Calculated properties

the gas-phase dissociative ionization e⁻ + TeCl(NHMe) → Te(NHMe) + Cl⁺ + 2 e⁻ was studied in ωB97M-V//ωB97X-D3(BJ) (remark: not checked against measurements), where its thermochemical threshold energy at 0 K equals 15.75 eV. S-doped GaN (P63mc, 2.08% of N sites substituted, 9.2×10²⁰ cm⁻³) (non-SOC calculation, ordered array of neutral impurities, host at its undoped r2SCAN lattice constants) was studied in r2SCAN meta-GGA (remark: the same calculation in HSE06 missed its lab check), where its Fermi level above the valence band edge equals 3.507 eV, its rise of the absorption edge equals 1.337 eV, its optical effective mass of the electrons equals 0.423 m_e and its unscreened plasma energy equals 1.73 eV. Within r2SCAN meta-GGA, an O atom (bonded to 2 In and 2 Zn; 3.20 Å from the defect) at an O vacancy (charge +2; the missing O was bonded to 2 In and 1 Zn; nearest metals In at 2.3 Å, Zn at 2.3 Å, In at 2.7 Å, Zn at 2.8 Å and Zn at 2.9 Å) in amorphous In-Zn mixed oxide with a molar In-to-Zn ratio of 1:3 (remark: such values missed their lab check; a learned potential made the glass) is found to have a quadrupole coupling C_Q of ¹⁷O of 2.08 MHz and a field-gradient asymmetry η of 0.46. Within DD-PBE0 on HSE06 geometries, rhenium on a lattice site in diamond cubic Si in Fd3̄m, no. 227 (charge 0, spin 1/2, about D2d symmetry, nucleus: Si with 4 Si at 2.35 to 2.36 Å, 4.51 Å from the atom with the most spin, mean of 8 alike) (remark: a mean over unlike nuclei or directions; the isotropic part lacks core polarization) is found to have an isotropic ²⁹Si hyperfine coupling a of 1.00 MHz and an axial ²⁹Si hyperfine coupling b (A∥ = a + 2b) of -0.27 MHz.